First-principles data

Compound  Symmetry  Case  Functional  Remark  Result
diamond cubic Si  Fd-3m  Al on Si's site next to interstitial C, charge 0, C2v symmetry, local vibrational mode: the 3rd highest of 3  PBEsol at r²SCAN's lattice  -  harmonic wavenumber for a supercell of 64 lattice sites with single-k-point sampling 517 cm-1
amorphous HfO2 with 6.7 F per nm²  -  band of the antisymmetric Hf-O stretch of O bonded to three Hf (mixed with the Hf-F stretch of F bonded to Hf; skeletal bend at Hf bonded to F and five O; one mode per cell), 1.2 nm² cell  rev-vdW-DF2  such values missed their lab check in r2SCAN+rVV10; one small patch, and a learned potential made the glass  ω<sub>harm</sub> 673 cm-1